the gas-phase addition Mo((CH3)3CN)2(N(CH3)2)2 + NH3 → Mo((CH3)3CNH)((CH3)3CN)(N(CH3)2)2(NH2)
functional: ωB97M-V//ωB97X-D3(BJ)
remark: not checked against measurements
activation enthalpy at 298 K (from separated reactants, singlet path): 99.7 kJ/mol

gas-phase reaction AlH2(OH) → AlH + H2O
functional: ωB97M-V//PBE0-D3(BJ)
remark: not checked against measurements
activation enthalpy at 298 K (one step): 307.0 kJ/mol
Gibbs energy of activation at 298 K and 1 bar (one step): 304 kJ/mol
Gibbs energy of activation at 500 K and 1 bar (one step): 303 kJ/mol
Gibbs energy of activation at 700 K and 1 bar (one step): 301 kJ/mol

gas-phase reaction Zr(vinyl)4 → ZrH(vinyl)3 + C2H2
functional: ωB97M(2)//ωB97M-V
remark: not checked against measurements; the saddle lies below the separated products
activation enthalpy at 298 K (one step): 152.2 kJ/mol

gas-phase reaction InMe2(NHiPr) → InMe2(NH2) + propene
functional: CCSD(T)//PBE0-D3(BJ)
remark: not checked against measurements
activation enthalpy at 298 K (one step): 271.4 kJ/mol